First-principles data

formula, system, method, remark, electric quadrupole coupling constant C_Q of the O-17 nucleus [MHz]
low-density non-crystalline InGaZnO₄ (mass density 5.53 g/cm³), "O atom (bonded to 3 In and 1 Ga; 3.15 Å from the defect) at interstitial H (charge +1; as a hydroxyl; nearest metals In at 2.7 Å, In at 2.7 Å, Ga at 2.9 Å, In at 3.6 Å and Ga at 4.0 Å)", LAK on r2SCAN geometries, such values missed their lab check; a learned potential made the glass, 2.64